SCAN predicts that TiVN2 in Pmm2 has a DOS within ~0.2 eV of EF of 0.755 states/eV per atom and a mean Fermi velocity ⟨vF⟩ of 2.188 10⁵ m/s.

r²SCAN+rVV10 predicts that Cd3B2Ge3C2 in P-6m2, no. 187 has a DOS within ~0.2 eV of EF of 0.315 states/eV per atom.

PBE predicts that ZnFe3C in Pm-3m, no. 221 (+1.6% biaxial strain in the (001) plane, other dimensions held) has a DOS within ~0.2 eV of EF of 0.812 states/eV per atom, a spin polarization ratio near the Fermi energy of -63.74 %, a largest local magnetic moment (spin contribution) of 1.531 Bohr magnetons, a strain energy per atom of 8.317 meV atom⁻¹ and an avg. in-plane stress (+ = tension) of 7.617 GPa.

PBEsol predicts that LiMnBi2 in P4/nmm (remark: not the ground state) has a DOS within ~0.2 eV of EF of 0.702 states/eV per atom, a spin polarization ratio near the Fermi energy of -20.50 % and a largest local magnetic moment (spin contribution) of 3.367 Bohr magnetons.

LDA gives MoZrN2 in P-3m1, no. 164 (remark: doubtful) a DOS within ~0.2 eV of EF of 0.335 states/eV per atom.

LDA predicts that WNbSe2Te2 in P3m1, no. 156 has a DOS within ~0.2 eV of EF of 0.586 states/eV per atom.

PBE predicts that Ni2PI in P3m1, no. 156 has a DOS within ~0.2 eV of EF of 0.988 states/eV per atom and a mean Fermi velocity ⟨vF⟩ of 2.517 10⁵ m/s.

r²SCAN+rVV10 gives epsilon-dititanium nitride (+3% uniaxial strain along [100], other dimensions held) a DOS within ~0.2 eV of EF of 0.467 states/eV per atom.